rev-vdW-DF2 predicts that the reaction Al(CH3)(Cp)* → Al(CH3)* + (Cp)* on Al/Co-terminated CoAl(110) (remark: this method puts whole depositions too far uphill) has a reaction energy (each species adsorbed separately) of 0.12 eV.
LAK on r2SCAN geometries gives an O atom (bonded to 1 In, 1 Ga and 1 Zn; 2.84 Å from the defect) at interstitial H (charge -1; as H on metal; nearest metals Zn at 1.7 Å, Zn at 1.9 Å, In at 2.2 Å, Ga at 2.7 Å and Ga at 3.1 Å) in a-InGaZnO4 (cooling rate 3 K/ps) (remark: such values missed their lab check; a learned potential made the glass; usually not the lowest form at this charge; includes a lasting rearrangement of the glass) a quadrupole coupling C_Q of ¹⁷O of 4.41 MHz.
rev-vdW-DF2 gives *Ti(CH3)Cl → *TiCl + *CH3 on the Si-terminated (111) facet of C54-TiSi2 a Ti-C distance in the transition state (breaking bond) of 2.80 Å, a magnitude of the transition state's imaginary frequency (rigid slab) of 24 cm-1, a net Bader charge on the adsorbate in the transition state of 0.07 e and a zero-point correction to the forward barrier of -0.01 eV.
rev-vdW-DF2 predicts that SiH3N(CH3)2 adsorbed on Si-terminated tetragonal MoSi2(112) precovered with 16.9 Si per nm² (1.24 nm² cell) (remark: this method missed its lab check on clean surfaces; the surface itself rearranges; the layer has a lower arrangement that the search missed) has an adsorption energy (negative if bound) of -1.20 eV and a change in adsorption energy from the clean surface (positive if weaker) of 0.08 eV.
ωB97M-V//ωB97X-D3(BJ) gives the homogeneous gas-phase protolytic reaction between NbI5 and HCl producing NbClI4 and HI (remark: this method missed its lab check on activation energies) an activation enthalpy at 298 K (from separated reactants, singlet path) of 23.2 kJ/mol.
DFT-r2SCAN predicts that a Zn atom (bonded to 4 O at 1.87 to 2.03 Å) in amorphous multicomponent oxide with In, Ga and Zn cations in a mole ratio of 5:1:6 (defect-free, melt-quenched sample 3) (remark: such values missed their lab check; a learned potential made the glass) has a quadrupole coupling C_Q of ⁶⁷Zn of -19.8 MHz and a field-gradient asymmetry η of 0.48.
unimolecular rate theory on ωB97M(2)//PBE0-D3(BJ) predicts that gaseous cyclo[CH(SiI3)CHCHCHCH] (10 Pa in 100 Pa N2) (remark: the same calculation in ωB97M-V missed its lab check on main-group rates; faster routes may be missing) has a log10 of an upper bound on the total one-step unimolecular decomposition rate in s⁻¹ (100 °C) of -21.0, a log10 of an upper bound on the total one-step unimolecular decomposition rate in s⁻¹ (200 °C) of -12.3, a log10 of an upper bound on the total one-step unimolecular decomposition rate in s⁻¹ (300 °C) of -6.6, a log10 of an upper bound on the total one-step unimolecular decomposition rate in s⁻¹ (400 °C) of -2.6 and a temperature at which an upper bound on the total one-step unimolecular decomposition rate reaches 0.01 s⁻¹ of 420 °C.
RPBE predicts that the Sc adatom on the mixed Al–Sc termination of L1_2-type Al3Sc(100) (ideal bulk truncation, energetically most favorable termination) (remark: the same calculation in r2SCAN missed its lab check on pure metals' adatoms; uses lower magnetic states in which it wasn't relaxed) has a migration barrier of 0.32 eV and an activation energy of diffusion, formation plus migration (stoichiometric crystal at 300 °C) of 2.75 eV.
harmonic transition-state theory on RPBE//rev-vdW-DF2 gives the reaction Cu(Me-amd)* + O* → Cu* + CH3NC(CH3)(O)NCH3* on Cu(111) (Me-amd: N,N'-dimethylacetamidinate) (remark: no saddle was found on the path) a log10 of the forward rate constant in s⁻¹ (200 °C, per site at unit coverages) of -5.6, a log10 of the forward rate constant in s⁻¹ (300 °C, per site at unit coverages) of -2.4, a log10 of the forward rate constant in s⁻¹ (400 °C, per site at unit coverages) of -0.1 and a log10 of the backward rate constant in s⁻¹ (300 °C, per site at unit coverages) of 10.3.
ωB97X-D3(BJ) gives IrF6 + SiH3N(CH3)2 → Ir(N(CH3)2)F5 + SiH3F (ligand exchange, gas phase) (remark: spin-contaminated) a reaction entropy at 298 K and 1 bar of 0.9 J/(mol K) and a zero-point contribution to the reaction enthalpy of -4.9 kJ/mol.
PBEsol at r2SCAN's lattice predicts that the vacancy–C complex (V_O–C_Si) in α-quartz SiO2 (space group #154) (C1 geometry, q = +2) (remark: further local modes may be missing) has a mean distance from C to 3 O neighbours (for the defect's C) of 1.286 Å.
transition-state theory on HSE06-D3(BJ)//r2SCAN+rVV10 predicts that the reaction [C11H19O2]* + HfCp(NMe2)3 → NMe2* + [C11H19O2]Hf(C5H5)(NMe2)2* (HfCp(NMe2)3 = (cyclopentadienyl)tris(dimethylamido)hafnium) at a full inhibitor layer of 2,2,6,6-tetramethyl-3,5-heptanedione (enol) (bound by Hthd + OH* → C11H19O2* + H2O; 1.7 per nm²) on amorphous HfO2 with 6.7 OH/nm² (surface cell area 1.19 nm², p = 10 Pa) (remark: not checked against measurements; from a constrained structure, not a true saddle; one patch of a glass that a learned potential made; with estimated vibrations) has a log10 of the rate constant of the reaction from the adsorbed state in s⁻¹ (250 °C) of -37.3.